Calculated properties

Na₂MnZrSe₄ (space group P2/m), neutral Zrᵢ center, 32-atom simulation cell; r²SCAN (remark: not the ground state); net spin magnetization integrated over the cell 16.06 μB; maximum local spin moment 4.524 μB
Sc5Co4Cu (space group P4/mmm), (110) surface, 6.5 Å film; r²SCAN+rVV10; specific surface energy 2.05 J m⁻²
Hf₂Ge (space group I4/mcm), Pd_{Hf} center, 1 out of 16; PBEsol; substitutional energy 1.32 eV
HfNbTe₄ (space group P3̄m1), neutral Hf_{Nb} center, 24-atom simulation cell; r²SCAN+D3(BJ); mean radial shift ⟨Δr⟩ of the defect's first neighbours (negative if inward) 0.033 Å; largest host-atom relaxation distance 0.033 Å
Rh₂Ge (100) surface (space group Pnma), 5.4 Å thick; HISS (remark: doubtful: it includes the strain energy of another functional's geometry); specific surface energy 2.08 J m⁻²
BaSr2Mg2In2 (space group R-3m), (11-20) surface, 10.4 Å film; r²SCAN; WF 3.07 eV
HgZnS2 (space group Pna21), (010) surface, 7.9 Å film; HISS; ionisation energy 6.94 eV
ordered LiGaSe₁.₅S₀.₅ (space group C2); PET-MAD-S 1.6+D3(BJ) (machine-learned potential); formation energy from the elements -1.12 eV/atom
Ta13Mo3 (space group Amm2), neutral Mo vacancy (next to 1 Mo and 7 Ta), 32-atom cell; r²SCAN+SOC; electronic DOS in a window of about ±0.4 eV centered on the Fermi energy 1.109 states/eV per atom
LiSc₂NbN₄ (space group Fmm2), O_{N} center (next to 1 Li, 1 Nb and 4 Sc), 1 out of 16; HSE06; calculated gap between the highest occupied and lowest unoccupied levels 0.000 eV
Ti₅Ge (space group C2/m), Ta_{Ti} center (site 1 of 3), 1 out of 30; PBEsol; electronic DOS in a window of about ±0.4 eV centered on the Fermi energy 1.274 states/eV per atom
La₃Pd₃Ge (010) surface (space group Imm2), 10.8 Å thick; SOGGA (remark: doubtful: it includes the strain energy of another functional's geometry); specific surface energy 1.19 J m⁻²
SrCo₂GeN (space group Cmcm), neutral Co_{Ge} center, 30-atom cell, μi = μi(pure element); r²SCAN (remark: doubtful: the cells may be in different spin or electronic states, so their differences needn't come from the stated change); formation energy E_f 0.74 eV
Sc₆Zn₅Sn (010) surface (space group Cmmm), 7.1 Å thick; PBEsol; specific surface energy 1.48 J m⁻²
orthorhombic WP (110) surface, 8.4 Å thick; rev-vdW-DF2 (remark: doubtful: it includes the strain energy of another functional's geometry); specific surface energy 2.56 J m⁻²
Hf₃TaMn₄ (space group P4/mmm), Bi_{Ta} center, 1 out of 4; r²SCAN+rVV10 (remark: doubtful); net spin magnetization integrated over the cell 18.73 μB
ordered In₀.₄Al₀.₆P₀.₆Sb₀.₄ (112̄0) surface (space group R3m), 6.2 Å thick; PET-OMAD-S (machine-learned potential); specific surface energy 0.62 J m⁻²
AgNiO2, (100) film, about 10 Å thick (on the ordered crystal's own axes), with S for the outermost O; HISS; maximum local spin moment 1.026 μB
IrPt₂Sn₄ (space group R3̄m); PBEsol; formation energy from the elements -0.43 eV/atom
SrAl (space group R3̄m); r²SCAN-L; electronic DOS in a window of about ±0.2 eV centered on the Fermi energy 0.537 states/eV per atom; Fermi-surface average of vF 3.181 10⁵ m/s
Cu₃ZnAl₂ (001) surface (space group Imma), 18.8 Å thick; r²SCAN+rVV10; electronic DOS in a window of about ±0.2 eV centered on the Fermi energy 0.207 states/eV per atom
In2Ga6AsSb7 (space group Cm), neutral Ga vacancy (site 5 of 6), 48-atom cell; r²SCAN; mean radial shift ⟨Δr⟩ of the defect's first neighbours (negative if inward) -0.216 Å; largest host-atom relaxation distance 0.257 Å
K₂VBr₆ (space group C2/m); HSE06; maximum local spin moment 1.067 μB
ZnMoO₄ (space group P2/c), Ru_{Zn} center, 1 out of 4; r²SCAN; cell length a 4.647 Å; b 5.717 Å; c lattice constant 4.903 Å; average distance from the dopant site to its 6 nearest neighbors 2.037 Å; atomic volume change ΔΩ/Ω0 -0.395 %
TiNi₂Al₅ (space group I4/mmm), neutral Cᵢ center, 32-atom cell, μi = μi(pure element); PBEsol; formation energy E_f 0.59 eV
LaTiMnB2 (space group F222); BLYP; electronic DOS in a window of about ±0.4 eV centered on the Fermi energy 0.890 states/eV per atom; spin polarisation near the Fermi level -2.48 %; maximum local spin moment 1.462 μB
Mg₆AuBi₂ (space group P6̄2m); r²SCAN; atomic volume 23.4 Å³ per atom
ullmannite-type IrSbSe (space group P213), Ru substituting for Ir, 1 in 8; r²SCAN+rVV10; calculated largest energy gap near the Fermi level 1.346 eV; calculated gap between the highest occupied and lowest unoccupied levels 0.000 eV
In3Ga2AsSb4 (space group Imm2), (100) surface, 4.4 Å film; MACE-MPA-0+D3(BJ) (machine-learned potential); specific surface energy 0.54 J m⁻²
CaScSe2 (space group P4/mmm), (110) surface, 14.0 Å film; r²SCAN; specific surface energy 0.43 J m⁻²
PtPdF5 (space group C2/c); r²SCAN; cell length a 7.827 Å; b 11.62 Å; c lattice constant 5.431 Å
Ta₃Nb₂TiC₆ (space group P1̄), Si_{C} center (next to 2 Nb, 3 Ta and 1 Ti), 1 out of 12; PET-OMat-S (machine-learned potential); substitutional energy 2.94 eV